At the r²SCAN+rVV10 level, HfY2CaTe6 [C2/m] shows a magnetic moment of 0.0 Bohr magnetons per atom.